When CoPdNi2 (P2/m) is calculated with DFT-PBEsol, the mass per unit volume is 10.13 g/cm3, the average distance from each atom to its closest neighbor is 2.531 Å, the unit-cell parameter a is 4.375 Å, the cell length b is 2.559 Å, the unit cell dimension c is 4.391 Å and the conventional-cell β is 109.4 deg.